Task: estimate the DFT (r2SCAN) result for a (210)-oriented surface of defect spinel Zn2Ti3O8 (outermost layer O, subsurface Zn and TiO3).
Answer: occupied surface-state level above the bulk VBM 0.56 eV and azimuthally averaged tensile surface stress -0.1 N/m

Q: What does DFT (r2SCAN) give for a (10-1)-oriented surface of monoclinic barium copper oxide Ba4Cu2O7 (space group P2_1/c, monoclinic) (outermost layer Ba, subsurface O, O and CuO)?
A: The occupied surface-state level above the bulk VBM is 0.18 eV and the azimuthally averaged tensile surface stress is 1.0 N/m.

Task: estimate the DFT (r2SCAN) result for the (100) surface of AgSnVO5 (space group C2/c) (ending in O over O and AgSnVO).
Answer: occupied surface-state level above the bulk VBM 0.25 eV and azimuthally averaged tensile surface stress 0.8 N/m

Q: What does DFT (r2SCAN) give for the (321) surface of La2NbO5 (space group I4/m) (ending in O over O and LaNbO)?
A: The occupied surface-state level above the bulk VBM is 2.09 eV and the azimuthally averaged tensile surface stress is 1.0 N/m.